Computed values

Formula; Symmetry; System; Theory; Remark; Result
nevskite (BiSe); P-3m1; -; DFT-HSE06; -; computed gap between filled and empty levels 0.181 eV
Hf2SeS3; -; freestanding sheet; DFT-PBE; -; electron affinity 5.18 eV
Ge2Sb4S3Te5; Pm, #6; -; PW91; doubtful: the gap is so narrow that the bands may be crossed or inverted; computed smallest direct gap 0.111 eV
tetragonal strontium hafnium oxide; -; (100)-oriented surface, t_film = 11.4 Å; DFT-PBEsol; -; "mean distance to the nearest neighbour 2.114 Å; distance between the film's outermost nuclei 10.48 Å; shortest distance between two atoms 1.932 Å"
Ga3Al2As2Sb3; Cm, #8; (010)-oriented surface, t_film = 8.4 Å; DFT-PBEsol; -; ionization energy 4.86 eV
InBiPBr; -; substitutional S impurity at the Br site (SBr) in a sheet, +2% in-plane biaxial strain, 11.1% S doping; WC; doubtful; work function 5.48 eV
BAlAsBi; R3m, #160; (11-20)-oriented surface, t_film = 7.9 Å; HSE06@PBE; -; electron affinity 3.86 eV
IrRhZnGe; F-43m, #216; (110)-oriented surface, t_film = 8.6 Å; AM05; -; work function 4.95 eV